First-principles data

gas-phase abstraction pathway from B(CH<sub>3</sub>)<sub>3</sub> + NH<sub>2</sub> to B(CH<sub>2</sub>)(CH<sub>3</sub>)<sub>2</sub> + NH<sub>3</sub> | CCSD(T)//ωB97X-D3(BJ) | 298 K reaction enthalpy: -46.3 kJ/mol
the gas-phase insertion Pt(CH3)2(CO)2 + SiHCl → Pt(SiHClCH3)(CH3)(CO)2 | PW6B95-D3(BJ)//ωB97X-D3(BJ) (remark: the same calculation in ωB97M-V missed its lab check on transition metals' reaction enthalpies) | 298 K reaction enthalpy: -290.0 kJ/mol
the gas-phase protolysis Ti(CH3)Cl3 + (CH3)2NNH2 → Ti(CH3N(CH3)NH)Cl3 + CH4 | ωB97M-V//ωB97X-D3(BJ) (remark: this method missed its lab check on transition metals' reaction enthalpies) | 298 K reaction enthalpy: -161.6 kJ/mol | Gibbs free energy of the products relative to the reactants at 100 °C and 1 bar: -146.1 kJ/mol | Gibbs free energy of the products relative to the reactants at 200 °C and 1 bar: -141.4 kJ/mol | Gibbs free energy of the products relative to the reactants at 300 °C and 1 bar: -136.7 kJ/mol | Gibbs free energy of the products relative to the reactants at 400 °C and 1 bar: -131.8 kJ/mol
In(CH<sub>3</sub>O)(CH<sub>3</sub>)<sub>2</sub> + CH<sub>3</sub>OH → In(CH<sub>3</sub>O)<sub>2</sub>(CH<sub>3</sub>) + CH<sub>4</sub> (gas-phase protonolysis) | r²SCAN-D4//ωB97X-D3(BJ) | 298 K reaction enthalpy: -51.9 kJ/mol
gas-phase Ru(p-cymene)(chd) + CH<sub>3</sub> ⟶ Ru(cyclo[C(CH(CH<sub>3</sub>)<sub>2</sub>)CHCHC(CH<sub>2</sub>)CHCH])(chd) + CH<sub>4</sub>, chd: 1,3-cyclohexadiene, cymene: p-cymene | r²SCAN-D4//ωB97X-D3(BJ) (remark: the same calculation in ωB97M-V missed its lab check on transition metals' reaction enthalpies) | 298 K reaction enthalpy: -61.6 kJ/mol
bimolecular oxidative-addition reaction between Ru(CO)<sub>3</sub>(g) and GeH<sub>4</sub>(g) producing RuH(GeH<sub>3</sub>)(CO)<sub>3</sub>(g) | PBE0-D3(BJ)//ωB97X-D3(BJ) (remark: the same calculation in ωB97M-V missed its lab check on transition metals' reaction enthalpies) | 298 K reaction enthalpy: -165.3 kJ/mol
gas-phase ligand exchange Rh(MeCp)(chd) + Al(CH3)3 → Rh(CH3)(chd) + Al(MeCp)(CH3)2, chd: 1,3-cyclohexadiene | r²SCAN-D4//ωB97X-D3(BJ) (remark: not checked against measurements) | 298 K reaction enthalpy: 182.2 kJ/mol
gas-phase ligand exchange MoH2(EtCp)2 + AlCl3 → MoH(EtCp)2Cl + AlHCl2 | PBE0-D3(BJ)//ωB97X-D3(BJ) (remark: not checked against measurements) | 298 K reaction enthalpy: 79.3 kJ/mol